TiWSi4 (F222), (110) surface, 8.0 Å film by optB86b-vdW => N(E) within ~0.2 eV of EF 0.505 states/eV per atom
cesium silver bismuth chloride double perovskite (Fm-3m), Si substitutional on Bi (Si_Bi), substituted fraction x = 1/4 by HSEsol => computed largest energy gap near the Fermi level 2.613 eV, computed E_LUMO − E_HOMO 0.000 eV, net spin magnetisation per cell 0.992 μB, max. atomic spin moment ms 0.262 μB; vs observed: undoped Cs2AgBiCl6 (elpasolite (double perovskite), Fm-3m): band gap = 2.77 eV (powder, indirect)